DFT results

hexagonal BaAgSb [P$\bar{6}$m2, #187], Sn at the Sb position (Sn$_{\mathrm{Sb}}$) (site 2 of 2), 1 in 12 | LDA | theoretical energy of the lowest unoccupied state relative to the highest occupied state 0.000 eV